| compound | symmetry | method | result |
|---|---|---|---|
| Sr₃Pd₂As₃ | No. 63 | r²SCAN+rVV10 | Sr 4d contribution to N(EF) in states per eV per Sr atom 0.14; Pd 4d contribution to N(EF) in states per eV per Pd atom 0.27; As 4s contribution to N(EF) in states per eV per As atom 0.007; As 4p contribution to N(EF) in states per eV per As atom 0.37 |
| HfNbMn | No. 107 | DFT-r2SCAN | Hf 5d contribution to N(EF) in states per eV per Hf atom 0.62; Nb 4d contribution to N(EF) in states per eV per Nb atom 0.68; Mn 3d contribution to N(EF) in states per eV per Mn atom 0.77 |
| Ag₂Au₆Si | No. 189 | DFT-r2SCAN | Ag 4d contribution to N(EF) in states per eV per Ag atom 0.034; Au 5d contribution to N(EF) in states per eV per Au atom 0.072; Si 3p contribution to N(EF) in states per eV per Si atom 0.27 |
| Mg₆AuZn₂ | No. 164 | DFT-r2SCAN | Au 5d contribution to N(EF) in states per eV per Au atom 0.038; Zn 3d contribution to N(EF) in states per eV per Zn atom 0.004 |
| Y₅Ni₆In₁₁ | No. 65 | DFT-r2SCAN | Y 4d contribution to N(EF) in states per eV per Y atom 0.47; Ni 3d contribution to N(EF) in states per eV per Ni atom 0.53; In 5s contribution to N(EF) in states per eV per In atom 0.037; In 5p contribution to N(EF) in states per eV per In atom 0.23 |
| Zr₄Rh₂N | No. 227 | DFT-r2SCAN | Zr 4d contribution to N(EF) in states per eV per Zr atom 0.98; Rh 4d contribution to N(EF) in states per eV per Rh atom 0.59; N 2p contribution to N(EF) in states per eV per N atom 0.070 |
| CaAu | No. 62 | DFT-r2SCAN | Ca 3d contribution to N(EF) in states per eV per Ca atom 0.42; Au 5d contribution to N(EF) in states per eV per Au atom 0.035 |
| Cu₃MnO₆ | No. 65 | r²SCAN+U | Cu 3d contribution to N(EF) in states per eV per Cu atom 0.14; Mn 3d contribution to N(EF) in states per eV per Mn atom 0.21; O 2p contribution to N(EF) in states per eV per O atom 0.20 |
| Sc₁₂Ni₆Ag | No. 204 | DFT-r2SCAN | Sc 3d contribution to N(EF) in states per eV per Sc atom 1.05; Ni 3d contribution to N(EF) in states per eV per Ni atom 0.35; Ag 4d contribution to N(EF) in states per eV per Ag atom 0.017 |
| TiTe3 | Cmcm | r²SCAN+rVV10 | Ti 3d contribution to N(EF) in states per eV per Ti atom 0.37; Te 5s contribution to N(EF) in states per eV per Te atom 0.012; Te 5p contribution to N(EF) in states per eV per Te atom 0.24 |
| Sc₄NiC₂Bi | No. 187 | DFT-r2SCAN | Sc 3d contribution to N(EF) in states per eV per Sc atom 0.44; Ni 3d contribution to N(EF) in states per eV per Ni atom 0.30; C 2p contribution to N(EF) in states per eV per C atom 0.022; Bi 6s contribution to N(EF) in states per eV per Bi atom 0.014; Bi 6p contribution to N(EF) in states per eV per Bi atom 0.25 |
| CeCm4O10 | I4/mmm | DFT-r2SCAN | Ce 5d contribution to N(EF) in states per eV per Ce atom 0.020; Ce 4f contribution to N(EF) in states per eV per Ce atom 0.075; N_6d(EF) of curium in states/(eV·Cm atom) 0.029; N_5f(EF) of curium in states/(eV·Cm atom) 0.72; O 2p contribution to N(EF) in states per eV per O atom 0.37 |
| Ca3In | P63/mmc | DFT-r2SCAN | Ca 3d contribution to N(EF) in states per eV per Ca atom 0.28; In 5s contribution to N(EF) in states per eV per In atom 0.004; In 5p contribution to N(EF) in states per eV per In atom 0.072 |
| Zn18Al11 | Cm | DFT-r2SCAN | Zn 3d contribution to N(EF) in states per eV per Zn atom 0.010; Al 3p contribution to N(EF) in states per eV per Al atom 0.29 |
| V₃Mn₄Co | No. 123 | DFT-r2SCAN | V 3d contribution to N(EF) in states per eV per V atom 0.60; Mn 3d contribution to N(EF) in states per eV per Mn atom 0.24; Co 3d contribution to N(EF) in states per eV per Co atom 0.48 |
| infinite-layer SrCuO₂ | No. 123 | DFT-r2SCAN | Sr 4d contribution to N(EF) in states per eV per Sr atom 0.001; Cu 3d contribution to N(EF) in states per eV per Cu atom 0.089; O 2p contribution to N(EF) in states per eV per O atom 0.047 |
| Y₅SnGe₂ | No. 140 | DFT-r2SCAN | Y 4d contribution to N(EF) in states per eV per Y atom 0.87; Sn 5s contribution to N(EF) in states per eV per Sn atom 0.008; Sn 5p contribution to N(EF) in states per eV per Sn atom 0.082; Ge 4s contribution to N(EF) in states per eV per Ge atom 0.010; Ge 4p contribution to N(EF) in states per eV per Ge atom 0.16 |
| Zr2GaGe | P21/m | DFT-r2SCAN | Zr 4d contribution to N(EF) in states per eV per Zr atom 0.66; Ga 4s contribution to N(EF) in states per eV per Ga atom 0.004; Ga 4p contribution to N(EF) in states per eV per Ga atom 0.085; Ge 4s contribution to N(EF) in states per eV per Ge atom 0.004; Ge 4p contribution to N(EF) in states per eV per Ge atom 0.058 |
| Ba₂LaCu₃O₇ (LaBCO) | No. 99 | DFT-r2SCAN | Ba 5d contribution to N(EF) in states per eV per Ba atom 0.006; La 5d contribution to N(EF) in states per eV per La atom 0.002; La 4f contribution to N(EF) in states per eV per La atom 0.003; Cu 3d contribution to N(EF) in states per eV per Cu atom 0.16; O 2p contribution to N(EF) in states per eV per O atom 0.091 |
| Ra₂YIrO₆ | No. 225 | DFT-r2SCAN | Ra 6d contribution to N(EF) in states per eV per Ra atom 0.050; Y 4d contribution to N(EF) in states per eV per Y atom 0.11; Ir 5d contribution to N(EF) in states per eV per Ir atom 1.63; O 2p contribution to N(EF) in states per eV per O atom 0.18 |
| BaSrAu2In2 | P-3m1 | DFT-r2SCAN | Ba 5d contribution to N(EF) in states per eV per Ba atom 0.70; Sr 4d contribution to N(EF) in states per eV per Sr atom 0.57; Au 5d contribution to N(EF) in states per eV per Au atom 0.11; In 5s contribution to N(EF) in states per eV per In atom 0.034; In 5p contribution to N(EF) in states per eV per In atom 1.41 |
| Ca₄Ag₃Ga | No. 123 | DFT-r2SCAN | Ca 3d contribution to N(EF) in states per eV per Ca atom 0.62; Ag 4d contribution to N(EF) in states per eV per Ag atom 0.031; Ga 4s contribution to N(EF) in states per eV per Ga atom 0.037; Ga 4p contribution to N(EF) in states per eV per Ga atom 0.72 |
| BaCaLa2In4 | R-3m | DFT-r2SCAN | Ba 5d contribution to N(EF) in states per eV per Ba atom 0.60; Ca 3d contribution to N(EF) in states per eV per Ca atom 0.31; La 5d contribution to N(EF) in states per eV per La atom 0.77; La 4f contribution to N(EF) in states per eV per La atom 0.12; In 5s contribution to N(EF) in states per eV per In atom 0.042; In 5p contribution to N(EF) in states per eV per In atom 0.46 |
| Sc₅PdAl₄ | No. 123 | DFT-r2SCAN | Sc 3d contribution to N(EF) in states per eV per Sc atom 0.50; Pd 4d contribution to N(EF) in states per eV per Pd atom 0.18; Al 3p contribution to N(EF) in states per eV per Al atom 0.14 |